Computed values

Crystal, System, Theory, Remark, Result
amorphous SiO2 bearing 4.1 OH groups per square nanometer, "C atom (in C4H10Al; bonded to 2 H, C and Al; one of 2 alike) of reacted AlEt3 (split into C4H10Al (on O) and C2H5 (on Si)), adsorbed at an areal density of 0.69/nm²", r²SCAN ΔSCF on r²SCAN+rVV10 geometries, "not checked against measurements; one small patch, and a learned potential made the glass; the surface is metastable, as it has a lower form; other products may be lower", "C 1s binding energy shift relative to C bonded to 2 H, C and Al in gas-phase triethylaluminum -0.10 eV; initial-state part of the C 1s shift (relative to C bonded to 2 H, C and Al in gaseous AlEt3) 0.50 eV; final-state (screening) part of the C 1s shift (relative to C bonded to 2 H, C and Al in gaseous AlEt3) -0.60 eV"
bare α-Al2O3 (0001) substrate, "C atom (in C2H6N; bonded to 3 H and N; one of 2 alike) of reacted Ta(NMe2)5 (split into C8H24N4Ta (on Al and O) and C2H6N (on Al)), adsorbed at an areal density of 0.73/nm²", PBEsol ΔSCF on r²SCAN+rVV10 geometries, not checked against measurements; other products may be lower, core-level C 1s binding-energy shift (relative to C bonded to 3 H and N in gaseous Ta(NMe2)5) -0.56 eV